DFT results

* H at the Σ5 (210)[001] symmetric tilt grain boundary in fcc Rh, interstitial solute, N/A = 1.24 nm⁻²: DFT (r2SCAN) shortest H–Rh interatomic distance 1.86 Å, Bader charge of the H solute -0.09 e, extra boundary-normal displacement of the grains compared with the clean boundary (positive = expansion) 0.02 Å